Simulation summary

At the HSE06 hybrid DFT level, Sc(Si) in β-silicon carbide (total magnetic moment 0 μB for q = +1 and 1 μB for q = 0) (remark: the spin is unsure; may be a broken-symmetry spin state; other motions may carry the capture; the carrier changes its orbital on the way; from an extrapolated curve; such barriers missed their lab check, and real ones can be far lower) shows a Marcus barrier for electron capture in charge state +1 of 1.95 eV.

At the PBEsol ΔSCF on r²SCAN+rVV10 geometries level, an O atom (in ClOS; bonded to S, and to Hf of the surface) of reacted SOCl2 (split into ClOS (on Hf and O) and Cl (on Hf)) on HfO₂(1̄11) (monoclinic, clean surface) (0.76 nm⁻² coverage) (remark: not checked against measurements; other products may be lower) shows an E_B(O 1s) − E_B(O 1s, O bonded to S in SOCl₂ gas) of -1.39 eV.

According to HSE06 hybrid DFT, Cl_i in a-InGaZnO₄ (quench rate 270 K/ps) (site where it sits as a chloride ion in charge state -1, Cl bonded to two In atoms at 2.53 and 2.71 Å, E_F at the CBM, relative to ½Cl₂) (remark: a learned potential made the glass; not checked against measurements; one site in one model) has a ΔE_f (charge -1) of -1.76 eV.

According to LAK + Landauer transport, the B-doped Σ3 (112)[11̄0] symmetric tilt grain boundary of fcc Cu (interstitial solute, 6.39×10¹⁴ atoms/cm²) (remark: the same calculation in r2SCAN missed its lab check on pure metals' clean boundaries; the solute changed the boundary's structure; may not be converged) has an additional specific resistance due to the solute of 0.227 fΩ m², an area-specific resistance of 0.336 fΩ m², a mean electron reflectance of 27.5 % and a G/A (Landauer) of 0.8162 ×10¹⁵ S/m².

At the RPBE//rev-vdW-DF2 level, the reaction Rh(EtCp)(cod)* → Rh(cyclo[C(CHCH3)CHCHCHCH])(cod)* + H* on Rh(111) precovered with 7.6 O per nm² (1.57 nm² cell, cod: 1,5-cyclooctadiene) (remark: the layer has a lower arrangement that the search missed; the layer rearranges into a higher form than its reference, and a lower one may exist; the search may have missed a lower arrangement of the layer; it binds differently on the clean surface) shows a ΔΔE_TS (covered − clean, each vs. gas phase) of 1.03 eV.

At the PBEsol on HSE06 geometries level, P on O's site in bixbyite In2O3 (space group Ia-3) (charge +2, spin 1/2, about C1 symmetry, nucleus: In with 6 O at 2.10 to 2.26 Å, 3.26 Å from the atom with the most spin) (remark: this charge is never the stable one) shows a C_Q(¹¹⁵In) of 170 MHz and a spin-up minus spin-down electron count in the atom's Voronoi cell of 0.005 electrons.

According to binary-encounter-Bethe (BEB) theory on G0W0 levels//ωB97X-D3(BJ), gaseous NbCl5(C2H4) (name: pentachloro(ethylene)niobium) (remark: not checked against measurements) has a Maxwell-averaged electron ionisation rate coefficient ⟨σv⟩ at T_e = 2 eV of 5.3e-16 m³/s, a Maxwell-averaged electron ionisation rate coefficient ⟨σv⟩ at T_e = 3 eV of 5.1e-15 m³/s, a Maxwell-averaged electron ionisation rate coefficient ⟨σv⟩ at T_e = 5 eV of 3.6e-14 m³/s and a Maxwell-averaged electron ionisation rate coefficient ⟨σv⟩ at T_e = 10 eV of 1.9e-13 m³/s.

At the r2SCAN meta-GGA level, NbC (space group Fm-3m) (in shear on (110) along [1-10], other stresses relaxed) shows a min. phonon freq. (7% shear strain, small-supercell q-points, excl. Γ acoustic modes, imaginary if < 0) of 1.53 THz.

At the r2SCAN meta-GGA level, Ni(B) in zinc-blende boron nitride (total magnetic moment 3 μB for q = 0 and 2 μB for q = -1) (remark: such energies were too low in their lab check) shows a vertical optical emission energy, conduction band to defect, charge 0 before capture of 2.13 eV, a vertical defect-to-conduction-band transition energy, initial charge -1 of 3.00 eV, a vertical PL energy, valence band hole captured by the defect at q = -1 of 2.00 eV and a vertical optical transition energy for hole ionization at q = 0 of 2.86 eV.

According to HSE06 on r²SCAN+rVV10 geometries, zb-Al₀.₆₇Sc₀.₃₃N:Zn,Si with Zn on 2.08% and Si on 2.08% of cation sites (unstressed, disorder represented by a single Al₃₀Sc₁₆SiZnN₄₈ quasirandom cell) (remark: this method missed its lab check) has a theoretical energy band gap (counting any defect levels) of 3.5 eV.

According to HSE06 hybrid DFT, the Hf(Si)–Fᵢ center in quartz (silica) (space group P3₂21) (net spin moment: 0 μB for charge +1, 1 μB for charge 0, metastable defect configuration for charge 0) (remark: it has rearranged away from the named sites; the same atoms are lower as another defect; from an extrapolated curve; such values missed their lab check) has a reorganisation energy λ for q = +1, starting at the q = 0 equilibrium geometry of 2.35 eV.

At the HSE06 hybrid DFT level, oxygen vacancy near the a-ZrO₂/a-Al₂O₃ interface (layer: amorphous ZrO₂, distance from interface 1: 2.0 Å, bonded atoms: 3 Zr) (remark: one site in one model; a lower electronic state wasn't relaxed; not converged with the cell's size; this method missed its lab check) shows an effective electron correlation energy, U_eff, of the defect in charge state -1 of 0.27 eV.

According to r²SCAN with HSE06 band edges, Br(O) in YAG (YAG) (chemical potentials referenced to the elemental phases) (remark: not checked against measurements) has a formation energy with the Fermi level at midgap of 5.88 eV and a most stable charge state with the Fermi level at midgap of 1 e.

At the HSE06//r²SCAN+rVV10 level, the reaction OH(surface) + 1/2 Cl2(g) → Cl(surface) + 1/2 O2(g) + 1/2 H2(g) on Ge(100)-(2×1), with one OH and one H on each dimer, and every OH on the same side of the row, after replacing 3.1 OH per nm² by Cl (1.28 nm² cell) (remark: r2SCAN+rVV10 missed its lab check on metals) shows a mean ΔE_rxn from zero up to this coverage of 1.02 eV.

At the r2SCAN meta-GGA level, BeTe (beryllium telluride) (space group F4̄3m) (tensile loading in the [110] direction, uniaxial stress state) shows an ε_trans along [001] at ε_axial = +1% of -0.4 %, an ε_trans along [001] at ε_axial = +2.5% of -0.9 %, an ε_trans along [001] at ε_axial = +5% of -1.9 %, an ε_trans along [001] at ε_axial = +7.5% of -3.0 %, an ε_trans along [001] at ε_axial = +10% of -4.0 % and an ε_trans along [001] at ε_axial = +12.5% of -5.1 %.

At the HSE06 hybrid DFT level, the Mg(Al)–Zr(Al) center in wurtzite aluminum nitride (space group P6₃mc) (charge -1, spin 1/2, about Cs symmetry, nucleus: N with 3 Al at 1.86 to 1.87 Å and 1 Zr at 2.25 Å, 2.25 Å from the atom with the most spin) shows an atomic p spin population ρ_p (PAW sphere) of 0.004 electrons.

At the HSE06 ΔSCF on r²SCAN+rVV10 geometries level, a surface Zr atom (bonded to 8 O; 1.9 Å below the adsorbate-free surface's top heavy atom) beside intact adsorbed Si(OEt)4 on hydroxylated monoclinic ZrO2(-111), with 4.5 bridging OH per nm² (coverage 0.75 per nm²) (remark: its lab check passed, but had no case like this; its calibration, in a metal, may not carry over; a bond of the surface opens; less sure for a transition metal in a compound) shows a Zr 3d5/2 BE (vs. E_vac of the adsorbate-free surface, one-point calibration to experiment) of 186.33 eV.

According to RPBE ΔSCF on r²SCAN+rVV10 geometries, an O atom (in C5H7CuO2; bonded to C and Cu) of the adsorbed product of the step Cu(acac)2 → Cu(acac)* + acac* on adsorbate-free Al (111) facet (0.91 nm⁻² coverage) (remark: not checked against measurements; the product may have lower forms) has an O 1s BE shift from O with 2 bonded H neighbors in H₂O vapor (WF of the adsorbate-free surface added) of -4.47 eV.

At the RPBE level, Ti at the Ir/α-Al₂O₃ coincidence phase boundary, (111) plane of Ir against the Al-terminated (0001) plane of α-Al₂O₃ (1 solute per 0.77 nm², 3:1 surface unit cell match, twist angle 30°, Al₂O₃ strain -1.1% and -1.1%) (remark: the same calculation in r2SCAN missed its lab check; an idealized interface, with no sites tried inside the Al2O3; the cell's two interfaces act on each other across the thin layer) shows a change in Griffith work of interfacial separation per solute atom (Rice-Wang, negative if embrittling), solute on the iridium fracture surface of 0.08 eV.

At the HSE06 on r²SCAN geometries level, an O atom (bonded to 2 In and 1 Ga; 3.45 Å from the defect) at interstitial H (charge -1; as H on metal; nearest metals Ga at 1.5 Å, Ga at 2.8 Å, Ga at 3.0 Å, Ga at 3.3 Å and In at 3.4 Å) in amorphous In-Ga oxide (In:Ga = 1:2) (remark: such values missed their lab check; a learned potential made the glass; usually not the lowest form at this charge) shows a ¹⁷O quadrupole coupling constant (C_Q) of 6.48 MHz.

At the r²SCAN with HSE06 band edges level, Rh on Al's site in InAlP2 (space group P-4m2) (remark: less sure for a partly filled d or f shell; a lower state may be missing) shows a charge-state transition level (1+/0) referenced to the VBM of 0.60 eV, a charge-state transition level (1+/0) under the CBM of 1.66 eV, a charge-state transition level (0/1−) referenced to the VBM of 1.19 eV and a charge-state transition level (0/1−) under the CBM of 1.07 eV.

According to rev-vdW-DF2, the reaction Ti(C6H6)2(g) + 4 SiH2I2(g) → TiSi2(s) + 2 C6H6(g) + 2 SiHI3(g) + 2 H2(g) + 2 HI(g) (remark: this method missed its lab check, putting depositions too far uphill) has a ΔE_elec of reaction of -0.65 eV, a Gibbs free energy of reaction at 200 °C and 1 bar partial pressure of each gas of -2.31 eV, a Gibbs free energy of reaction at 300 °C and 1 bar partial pressure of each gas of -2.63 eV and a Gibbs free energy of reaction at 400 °C and 1 bar partial pressure of each gas of -2.95 eV.

At the r²SCAN+rVV10 level, one HCl molecule in non-crystalline TiSi₂O₆ (at one cell's bottleneck, in a ring of 1 Ti, 7 Si and 8 O atoms, centred 1.76 Å from the nearest atom of the undisturbed glass, closest contact H to O 1.69 Å, at the transition state) (remark: a learned potential made the glass; bonds of the glass change; for the intact gas, which may also react with the glass; counted from a lower form of the glass) shows a harmonic wavenumber ν̃ of the highest-frequency guest mode in a rigid glass matrix of 2530 cm^-1, a guest harm. vib. freq. (2nd highest, glass fixed) of 810 cm^-1, an ω_harm of the guest (3rd highest mode, fixed host) of 460 cm^-1, a 4th highest guest harmonic frequency in the frozen-host approximation of 310 cm^-1 and a 5th highest guest harmonic frequency in the frozen-host approximation of 230 cm^-1.

According to rev-vdW-DF2//r²SCAN+rVV10, the reaction Hf* + 4 F* + 4 Hhfac(g) → Hf vacancy + Hf(hfac)4(g) + 4 HF(g) at a top Hf atom (originally bonded to 6 F; already out on the surface, 6.3 Å from its lattice site) on fluorine-terminated m-HfO₂(1̄11) with a F surface density of 18.3 nm⁻² (rebuilt surface, 1.31 nm² simulation cell) (remark: r2SCAN+rVV10 missed its lab check on which materials etch; the surface has many rebuilt forms, and lower ones may exist; the surface is metastable, as it has a lower form) has an overall reaction energy, normalized per atom removed of 1.72 eV.

According to r2SCAN meta-GGA, an In atom (bonded to 5 O; 2.87 Å from the defect) at an O vacancy holding two H (charge 0; as two H on metals; the missing O was bonded to 2 In, 1 Ga and 1 Zn; nearest metals Zn at 2.1 Å, Ga at 2.1 Å, In at 2.2 Å, In at 2.3 Å and In at 3.4 Å) in a-In–Ga–Zn–O with cation ratio In:Ga:Zn = 5:1:3 (remark: not checked against measurements; a learned potential made the glass; with the core hole its sign may differ) has a ΔE_B(In 1s, initial state) with respect to the pristine-film In average of -0.17 eV and an initial-state In 1s core-level binding energy shift relative to the same atom in the defect-free structure of -0.11 eV.

At the PBE0-D3(BJ)/SMD//B3LYP-D4 level, the breaking of the Si-N bond in a cluster model of SiCN, SiF₃-NHSi(CH₃)₃, on reaction with H₃PO₄ in the aqueous phase (plus 3 explicit H2O, etchant conc. 1 M, proceeding associatively) (remark: this method missed its lab check) shows a complexation free energy at 25 °C (reactant complex minus separated reactants) of 27.8 kJ mol⁻¹, a free-energy difference at 25 °C (first intermediate, an adduct, minus separated reactants) of 13.7 kJ mol⁻¹, a G_rel of the 2nd TS (H transfer, 25 °C, reference: reactants at infinite separation) of 15.8 kJ mol⁻¹, a Gibbs free energy change from the separated reactants to the second intermediate, an adduct, at 25 °C of -13.7 kJ mol⁻¹, a ΔG(isolated reactants → TS3) at 25 °C with the Si-O bond forming in TS3 of 10.7 kJ mol⁻¹ and a relative Gibbs energy of intermediate 3 (adduct, 25 °C, separated reactants = 0) of -31.6 kJ mol⁻¹.

At the HSE06 on r²SCAN+rVV10 geometries level, the antipolar Pbca phase of ZrO₂ with Ca and W substituted on 6.25% and 6.25% of the cation sites, respectively (unstressed, disorder represented by a single Zr₂₈Ca₂W₂O₆₄ quasirandom cell) (remark: not checked against measurements) shows a highest occupied level relative to that of the polar Pca2_1 phase, aligned at the anions of -0.07 eV and a CBM relative to the polar Pca21 phase's CBM, anion-aligned of -0.10 eV.

According to HSE06 hybrid DFT, Cu(La) in hexagonal lanthanum oxide (charge +1, spin 1/2, about C1 symmetry, nucleus: La with 7 O at 2.33 to 2.78 Å, 2.78 Å from the atom with the most spin) (remark: a lower, rearranged state exists; the isotropic part lacks core polarization) has a ¹³⁹La A-tensor principal component (smallest in magnitude) of -10.7 MHz, a lanthanum-139 principal hyperfine constant A_2 (second largest in magnitude) of -11.9 MHz and a largest-magnitude principal value of the ¹³⁹La hyperfine tensor of -14.4 MHz.

At the PBEsol on HSE06 geometries level, the Hf(Ge)–Hᵢ center in alpha-quartz germanium dioxide (space group P3₁21) (charge 0, spin 1/2, about C1 symmetry, nucleus: H with 1 O at 0.98 Å, part of the defect, 2.73 Å from the atom with the most spin) (remark: this charge is never the stable one) shows a ¹H isotropic hyperfine coupling constant of 15.5 MHz, an axial component b of the ¹H hyperfine tensor (with A∥ = a + 2b) of 7.25 MHz and a spin-up minus spin-down electron count in the atom's Voronoi cell of 0.017 electrons.

At the HSE06 hybrid DFT level, an interstitial N₂ molecule in a-GaZnO with Ga:Zn = 2:1 (next to a void, where at charge 0 it settles as molecular N₂, both N atoms lacking metal bonds, Fermi level at the bottom of the conduction band, N₂ gas as the reference state) (remark: a learned potential made the glass; not checked against measurements; without dispersion; one site in one model) shows a ΔE_f (charge 0) of 1.04 eV.

At the ωB97M-V/SMD//B3LYP-D4 level, the aqueous SiF₃-OSiH₃ + OH⁻ reaction (Si–O cleavage, SiO₂ cluster model) (no additional explicit waters, 1 M etchant, associative pathway) (remark: this method missed its lab check; the change with temperature is unreliable; with so few waters the barrier may be far off) shows a Gibbs free energy barrier at 80 °C (largest rise from the reactants or any preceding minimum) of 92.8 kJ mol⁻¹ and a base-10 logarithm of the per-bond Eyring rate in s⁻¹ at 80 °C and an etchant concentration of 1 mol L⁻¹ of -0.9.

At the RPBE//rev-vdW-DF2 level, adsorbed SiH₃SiH₂SiH₂ on the mixed Ru/Si-terminated (110) surface of CsCl-type RuSi with a precoverage of 7.2 Cl atoms per nm² (lateral cell area: 0.97 nm²) (remark: the same calculation in rev-vdW-DF2 missed its lab check on clean surfaces; the surface itself rearranges; the layer rearranges into a higher form than its reference, and a lower one may exist) shows a formation energy relative to SiH₄(g) and H₂(g) of 0.99 eV.